tetragonal perovskite VPbO3, +1.5% (001) biaxial strain by PBE => maximum local spin moment 0.928 Bohr magnetons